Calculated properties

With r2SCAN with HSE06 band edges, we obtain for Zn_Y in Y₂ZnS₄ (space group Pnma) (site 4a at 0 0 0) an emission FWHM at 300 K for electron capture in charge state 0 of 0.43 eV.

With r2SCAN+rVV10, we obtain for a (102) slab of C₁₂H₁₀O₂PbS₂ (space group P2₁/c) (terminated by H over 2 H) an E_surf of 0.18 J/m².

With r²SCAN, we obtain for a self-trapped electron polaron in Ca₃AlP₃ (space group Pnma) (remark: no self-trapped carrier was found) a self-trapping energy of 0.00 eV.

With r2SCAN+rVV10, we obtain for Si at infinite dilution in 1T-HfTe₂ (space group P3̄m1) (remark: it replaces Hf) a ΔH_sol at saturation of 0.85 eV and a volume change ΔV of -1.6 Å³ per solute atom.

With r2SCAN+rVV10, we obtain for HfS₂ (space group P3̄m1) a calculated bandgap in the monolayer limit of 1.62 eV, a calculated monolayer direct band gap of 2.40 eV and a calculated monolayer bandgap with SOC of 1.55 eV.

Calculations on Oᵢ in Pd(IO₃)₂ (space group Pbca) with r2SCAN+rVV10 with HSE06 band edges yield a (-1/-2) CTL above the VBM of 1.93 eV and a (-1/-2) CTL below the CBM of 0.92 eV.

With r2SCAN with HSE06 band edges, we obtain for Sc_Ca in CaSc₂O₄ (space group Cmcm) (in the growth that favours it most) a defect formation energy at the valence band maximum (q = +1) of -3.86 eV and a defect formation energy at the valence band maximum (q = 0) of 0.60 eV.

Calculations on P_Ga in chalcopyrite GaAs₀.₅P₀.₅ (space group I4̄2d) (in the growth that favours it most) with r2SCAN with HSE06 band edges yield an energy of defect formation with the Fermi level at the gap centre of 2.14 eV.

With r²SCAN, we obtain for a hole trapped by its own lattice distortion in CsTa₃O₆(SeO₃)₂ (space group P3̄m1) a self-trapping energy of 0.84 eV, a level energy relative to the VBM (E − E_VBM) of 2.24 eV and a distortion energy E_dist of 1.40 eV.

Calculations on a (100) slab of sulvanite-type Cu₃TaS₄ (terminated by a half-occupied layer of Cu over 2 S) with r²SCAN yield a surface relaxation Δz of the outer Cu atoms (relative to the slab center, outward positive) of -0.28 Å.

Calculations on Sr_Hf-Ti_Hf in monoclinic HfO₂ with r²SCAN (remark: the host may rearrange around Sr_Hf–Ti_Hf(0); the host may rearrange around Sr_Hf(0)) yield a pair binding energy (Sr_Hf[0] + Ti_Hf[0] → (Sr_Hf-Ti_Hf)[0], positive if bound) of 0.77 eV.

With r2SCAN+U, we obtain for a random alloy of V0.5Cr1.5O3 (space group R-3c) a mean atomic volume of 9.8 A^3/atom.

Calculations on Ge on P's site in fibrous red P (space group P-1) (site 2i at 0.29 0.37 0.33) with r2SCAN+rVV10 with HSE06 band edges yield a (+1/0) CTL above the VBM of 0.44 eV, a (+1/0) CTL below the CBM of 1.90 eV, a (0/-1) CTL above the VBM of 1.10 eV and a (0/-1) CTL below the CBM of 1.25 eV.

With HSE06, we obtain for a (010) slab of alpha-Ca₃Al₂N₄ (terminated by N over CaAl, from the bulk band edges) an electron affinity (EA) of 0.37 eV.

Calculations on a (010) slab of Ca₅Sn₂As₆ (space group Pbam) (terminated by Ca over As, from the bulk band edges) with r2SCAN+rVV10 yield an ionisation energy of 2.65 eV.

With HSE06, we obtain for a (001) slab of SrHfV₂O₈ (space group C2/m) (terminated by a half-occupied layer of Sr over O, from the bulk band edges) an electron affinity (EA) of 1.84 eV.